Task: estimate the HSE06-D3(BJ)//r2SCAN+rVV10 with a CCSD(T) cluster correction result for the etch step (*O)Si(OH)3 + H2O(g) → *OH + Si(OH)4(g) (H2O breaking the last Si-O back bond; once the site has reacted with 1 H2O) on geminal-silanol-terminated α-quartz SiO2(0001) (9.7 OH nm⁻²) (simulation cell of 1.44 nm²) (remark: not checked against measurements; a better way to the gas may need less).
Answer: desorption energy of the gas-phase product 1.42 eV